DFT results

Within LDA, HfO₂:(Al,P) in the polar Pca2₁ phase, on 3.12% and 3.12% of cation sites respectively (no applied stress, Hf₃₀AlPO₆₄ quasirandom supercell (one configuration), homogeneous reversal via polar-spacer layer interchange) (remark: not checked against measurements; a more distorted form of the stress-free polar phase is lower; another path to the same state is lower) is found to have a switching barrier Eb of 78.8 meV per formula unit.